Calculated properties

According to r2SCAN with HSE06 band edges, Cuᵢ in scandium carbodiimide (Sc₂(CN₂)₃) (R-3c) has a no. of unpaired electrons for defect charge +2 of 1, a no. of unpaired electrons for defect charge +1 of 0.00, a no. of unpaired electrons for defect charge -1 of 0.00 and a no. of unpaired electrons for defect charge -2 of 1.

At the r2SCAN with HSE06 band edges level, Ga_{Sn} in intermetallic Ba₃Sn₂ (P4₃2₁2) shows a no. of unpaired electrons for defect charge +1 of 2, a no. of unpaired electrons for defect charge 0 of 1 and a no. of unpaired electrons for defect charge -1 of 0.00.

At the r2SCAN with HSE06 band edges level, interstitial O in BaHf(BO3)2 (R-3c) (remark: further charges may be stable) shows a no. of unpaired electrons for defect charge +1 of 1, a no. of unpaired electrons for defect charge 0 of 0.00 and a no. of unpaired electrons for defect charge -2 of 0.00.

According to r2SCAN with HSE06 band edges, Zr_{Ti} in PZT 75/25 (Pb₄Zr₃TiO₁₂) (P1) has a no. of unpaired electrons for defect charge +1 of 1 and a no. of unpaired electrons for defect charge 0 of 0.00.

At the r2SCAN with HSE06 band edges level, Pb on Bi's site in LuBiO3 (Pnma) shows a no. of unpaired electrons for defect charge +1 of 0.00, a no. of unpaired electrons for defect charge 0 of 1 and a no. of unpaired electrons for defect charge -1 of 0.00.

At the r2SCAN with HSE06 band edges level, V_{S} in Mg₄P₆N₁₂S (I-43m) (remark: further charges may be stable) shows a no. of unpaired electrons for defect charge +2 of 0.00, a no. of unpaired electrons for defect charge +1 of 1, a no. of unpaired electrons for defect charge 0 of 0.00, a no. of unpaired electrons for defect charge -1 of 1 and a no. of unpaired electrons for defect charge -2 of 2.

At the r2SCAN with HSE06 band edges level, Al_{Si} in K₆Si₂O₇ (P2₁/c) (remark: further charges may be stable) shows a no. of unpaired electrons for defect charge 0 of 1 and a no. of unpaired electrons for defect charge -1 of 0.00.

According to r2SCAN with HSE06 band edges, Mgᵢ in geikielite (magnesium metatitanate) (R-3) (remark: further charges may be stable) has a no. of unpaired electrons for defect charge +2 of 0.00 and a no. of unpaired electrons for defect charge 0 of 2.